First-principles data

* GaAlN₂ [P3m1]: PBE a 3.174 Å, lattice parameter c 5.146 Å, ρ_calc 4.614 g/cm^3, mean distance to the closest neighbouring atom 1.923 Å, minimum distance between any two atoms 1.909 Å
* LiBC₅ [Amm2], neutral boron on the carbon site (site 1 of 3), 28-atom simulation cell, with respect to the elemental phases: PBE formation energy 1.1 eV
* HfZrTi₂Ge₄Si₄ [C2]: PBEsol E_form -0.6 eV atom⁻¹
* InBr(0 1 0) surface [Cmcm], 12.1 Å thick film: PBE electron affinity χ 3.1 eV